Formula  Space group  Theory  Remark  Enthalpy of mixing ΔH_mix from the P-3m1 end members HfTe2 and NbTe2 [meV atom⁻¹]
Hf2NbTe6 (hafnium niobium telluride)  P-31m  LDA  doubtful: it includes the strain energy of another functional's geometry  20.67